DFT results

At the r²SCAN+rVV10 level, amorphous As-Te-Ge-Se (28 at.% Te, 18 at.% Ge and 15 at.% Se, balance As) (remark: a learned potential made the glass; its conductivities tend to be high) shows a Cahill-Pohl minimum thermal conductivity at 300 K of 0.29 W m⁻¹ K⁻¹, a Cahill-Pohl minimum thermal conductivity at high temperature of 0.30 W m⁻¹ K⁻¹, a vL of 2.47 km s⁻¹ and a transverse sound speed cT of 1.35 km s⁻¹. At the r²SCAN+rVV10 level, amorphous aluminum hafnium oxide (Al₀.₈₄Hf₀.₁₆O₁.₅₈) (remark: a learned potential made the glass) shows a Cahill-Pohl minimum thermal conductivity at 300 K of 1.3 W m⁻¹ K⁻¹, a Cahill-Pohl minimum thermal conductivity at high temperature of 1.6 W m⁻¹ K⁻¹, a vL of 6.76 km s⁻¹ and a transverse sound speed cT of 3.75 km s⁻¹. According to r²SCAN+rVV10, amorphous Si:H (27 at.% H, mass density 2.288 g cm⁻³) (remark: a learned potential made the glass) has a Cahill-Pohl minimum thermal conductivity at 300 K of 1.2 W m⁻¹ K⁻¹, a Cahill-Pohl minimum thermal conductivity at high temperature of 1.4 W m⁻¹ K⁻¹, a vL of 7.42 km s⁻¹ and a transverse sound speed cT of 4.14 km s⁻¹. According to r²SCAN+rVV10, amorphous Se-Ge-Sb (29 at.% Ge and 18 at.% Sb, balance Se) (remark: a learned potential made the glass; its conductivities tend to be high) has a Cahill-Pohl minimum thermal conductivity at 300 K of 0.30 W m⁻¹ K⁻¹, a Cahill-Pohl minimum thermal conductivity at high temperature of 0.30 W m⁻¹ K⁻¹, a vL of 2.45 km s⁻¹ and a transverse sound speed cT of 1.34 km s⁻¹. According to r²SCAN+rVV10, amorphous Se-Ge-Sb (37 at.% Ge and 19 at.% Sb, balance Se) (remark: a learned potential made the glass; its conductivities tend to be high) has a Cahill-Pohl minimum thermal conductivity at 300 K of 0.34 W m⁻¹ K⁻¹, a Cahill-Pohl minimum thermal conductivity at high temperature of 0.35 W m⁻¹ K⁻¹, a vL of 2.74 km s⁻¹ and a transverse sound speed cT of 1.52 km s⁻¹. According to r²SCAN+rVV10, amorphous Si67H23N10 at 2.330 g/cm³ (remark: a learned potential made the glass) has a Cahill-Pohl minimum thermal conductivity at 300 K of 1.2 W m⁻¹ K⁻¹, a Cahill-Pohl minimum thermal conductivity at high temperature of 1.5 W m⁻¹ K⁻¹, a vL of 7.50 km s⁻¹ and a transverse sound speed cT of 4.18 km s⁻¹. At the r²SCAN+rVV10 level, amorphous Zr29Ti28Sr23Si20 oxide (remark: a learned potential made the glass) shows a Cahill-Pohl minimum thermal conductivity at 300 K of 0.98 W m⁻¹ K⁻¹, a Cahill-Pohl minimum thermal conductivity at high temperature of 1.1 W m⁻¹ K⁻¹, a vL of 5.41 km s⁻¹ and a transverse sound speed cT of 2.91 km s⁻¹. According to r²SCAN+rVV10, amorphous Te-S-As (45 at.% S and 5 at.% As, balance Te) (remark: a learned potential made the glass; its conductivities tend to be high) has a Cahill-Pohl minimum thermal conductivity at 300 K of 0.25 W m⁻¹ K⁻¹, a Cahill-Pohl minimum thermal conductivity at high temperature of 0.25 W m⁻¹ K⁻¹, a vL of 2.20 km s⁻¹ and a transverse sound speed cT of 1.17 km s⁻¹. At the r²SCAN+rVV10 level, amorphous Te-As-Ge (16 at.% As and 11 at.% Ge, balance Te) (remark: a learned potential made the glass; its conductivities tend to be high) shows a Cahill-Pohl minimum thermal conductivity at 300 K of 0.24 W m⁻¹ K⁻¹, a Cahill-Pohl minimum thermal conductivity at high temperature of 0.24 W m⁻¹ K⁻¹, a vL of 2.21 km s⁻¹ and a transverse sound speed cT of 1.19 km s⁻¹.